Simulation summary

scandium molybdate (Sc2Mo3O12) [R-3c], (01-12)-oriented surface | r2SCAN meta-GGA | surface energy per unit area: 0.36 J/m²
Rh2As [Fm-3m], (210)-oriented surface | r2SCAN+rVV10 | surface energy per unit area: 2.07 J/m²
Ba3NTe [Pm-3m], (210)-oriented surface | r2SCAN meta-GGA (remark: perhaps lowered by a distortion) | surface energy per unit area: 0.16 J/m²
Rb4AsBr3 [P21], (010)-oriented surface | r2SCAN+rVV10 (remark: may be polar) | surface energy per unit area: 0.22 J/m²
Sc3C2 [Fddd], (103)-oriented surface | r2SCAN meta-GGA | surface energy per unit area: 1.24 J/m²
Li2CuP [P63/mmc], (0001) surface | r2SCAN meta-GGA | surface energy per unit area: 0.45 J/m²
Sc3Cu5 [P4/mmm], (104) surface | DFT (PBEsol) | surface energy per unit area: 1.64 J/m²
CuLaSb2 [P4/nmm], (112)-oriented surface | DFT (PBEsol) | surface energy per unit area: 0.91 J/m²
PtNiGeSi [P21/m], (11-1)-oriented surface, spin-unpolarized | r2SCAN meta-GGA | surface energy per unit area: 1.29 J/m²
Cu17S8 [P2], (110)-oriented surface | r2SCAN meta-GGA | surface energy per unit area: 0.28 J/m²
AuMgTe2 [P-3m1], (10-12)-oriented surface | r2SCAN+rVV10 (remark: perhaps lowered by a distortion) | surface energy per unit area: 0.25 J/m²
Hf6N [R-3], (01-12)-oriented surface | r2SCAN meta-GGA | surface energy per unit area: 2.25 J/m²
Pd9Zr3K2P7 [P-6], (21-30)-oriented surface | r2SCAN+rVV10 | surface energy per unit area: 1.29 J/m²
LiNbO3-type magnesium titanate [R3c], (11-26)-oriented surface | DFT (PBEsol) (remark: may be polar) | surface energy per unit area: 1.58 J/m²
CuCaN [P42/mmc], (101)-oriented surface | r2SCAN meta-GGA | surface energy per unit area: 1.26 J/m²
Be5O4Te [P-421m], (001)-oriented surface | r2SCAN meta-GGA | surface energy per unit area: 0.04 J/m²
CuSn2As3 [Cc], (110) surface | r2SCAN+rVV10 | surface energy per unit area: 0.78 J/m²
HfZn2Al [P4/mmm], (212) surface | r2SCAN meta-GGA | surface energy per unit area: 2.00 J/m²
GaCoNb4 [P4/mcc], (210)-oriented surface, spin-unpolarized | r2SCAN meta-GGA | surface energy per unit area: 2.63 J/m²
In2BiO3F3 [P21/c], (011)-oriented surface | r2SCAN meta-GGA | surface energy per unit area: 0.61 J/m²
DyTlP2Se6 [P21], (001)-oriented surface, alternate slab termination | r2SCAN+rVV10 | surface energy per unit area: 0.32 J/m²
Ta2Ni2Mg2O9 [P3c1], (11-20)-oriented surface | r2SCAN+U | surface energy per unit area: 1.73 J/m²
CrB-type RhTh, (111)-oriented surface | r2SCAN meta-GGA | surface energy per unit area: 1.20 J/m²
Pt5Ta4Ge5 [I-4], (110)-oriented surface | r2SCAN meta-GGA | surface energy per unit area: 1.84 J/m²
MnPtSi [Pnma], (101) surface | r2SCAN meta-GGA | surface energy per unit area: 1.47 J/m²
Sn2PtO6 [P42/mnm], (110)-oriented surface | r2SCAN+rVV10 | surface energy per unit area: 1.67 J/m²
Re3WC2 [P-6m2], (20-23)-oriented surface | r2SCAN meta-GGA | surface energy per unit area: 3.84 J/m²
Cd5Tl2Te8 [I-4m2], (301)-oriented surface | r2SCAN+rVV10 (remark: perhaps lowered by a distortion) | surface energy per unit area: 0.40 J/m²
Al10GaZn8KS24 [P1], (01-1)-oriented surface | r2SCAN meta-GGA | surface energy per unit area: 0.56 J/m²
tungsten dioxide (WO2) [P21], (110)-oriented surface | r2SCAN+U (remark: may be polar) | surface energy per unit area: 1.64 J/m²
Cr2AgSe4 [R-3m], (02-27)-oriented surface | r2SCAN meta-GGA | surface energy per unit area: 0.41 J/m²
Ga2Ru5Zr2 [Cmcm], (100)-oriented surface | r2SCAN meta-GGA | surface energy per unit area: 2.04 J/m²